Simulation summary

[transition-state theory on optB88-vdW//r2SCAN+rVV10] bare TiN(100), reaction [C6H5O3P]H* + MoCl5 → [C6H5O3P]MoCl4* + HCl at a full inhibitor layer of phenylphosphonic acid (bound by PhPO3H2 → PC6H6O3* + ½ H2; 4.5 per nm²), 1.78 nm² cell, gas at 10 Pa (remark: not checked against measurements; each molecule is taken to wait as the bound ion; from a constrained structure, not a true saddle; the adsorbed precursor is ionized, so this holds only at about one per cell; with estimated vibrations): log10 of the first-order rate constant for reaction of the adsorbed species, in s⁻¹, at 400 °C = -15.5
[transition-state theory on r2SCAN+rVV10] bare Cu(111), reaction RuO4 → RuO4* (between the inhibitors) at a full inhibitor layer of thiophene (bound by thiophene → C4H3S* + ½ H2; 4.7 per nm²), 1.48 nm² cell, gas at 10 Pa (remark: not checked against measurements; from a constrained structure, not a true saddle; the inhibitors move aside, over an unknown barrier; the top may be a constrained point on the way into the layer; with estimated vibrations): log10 of the rate constant of the reverse reaction in s⁻¹ at 250 °C = -5.0, log10 of the probability of reaction per gas-surface collision at 250 °C = 0.0